At the DFT (r2SCAN) level, IrNiCu3Al5 [P4mm] shows a bulk modulus B of 162 GPa.
According to rSCAN, AgF2H [R-3m] (+2% biaxial strain in the (0001) plane) has an electron effective mass of 0.56 m_e.